Calculations on interstitial O in Nb3Re in Fm-3m with r2SCAN yield a binding energy (BE) of one additional O atom of 2.49 eV, a change in cell volume induced by one extra oxygen atom of 8.1 Å3 and a change in total cell magnetisation on addition of one oxygen atom of 0.00 μ_B.

Calculations on an oxygen self-interstitial in ordered Cs₀.₅Rb₁.₅ZnO₂ in #8 with r2SCAN yield a binding energy (BE) of one additional O atom of 0.48 eV, a change in cell volume induced by one extra oxygen atom of 11.0 Å3 and a change in total cell magnetisation on addition of one oxygen atom of 0.00 μ_B.

With r2SCAN, we obtain for an oxygen self-interstitial in KLi₃SiO₄ in #1 a binding energy (BE) of one additional O atom of -0.46 eV, a change in cell volume induced by one extra oxygen atom of 24.4 Å3 and a change in total cell magnetisation on addition of one oxygen atom of 0.00 μ_B.

With PBEsol, we obtain for an oxygen self-interstitial in Cs₂ZnO₂ in #72 a binding energy (BE) of one additional O atom of 0.54 eV, a change in cell volume induced by one extra oxygen atom of 32.6 Å3 and a change in total cell magnetisation on addition of one oxygen atom of 0.00 μ_B.

Calculations on an oxygen self-interstitial in Eu₂O₂I in #139 with r2SCAN yield a binding energy (BE) of one additional O atom of 0.13 eV, a change in cell volume induced by one extra oxygen atom of -15.1 Å3 and a change in total cell magnetisation on addition of one oxygen atom of 0.00 μ_B.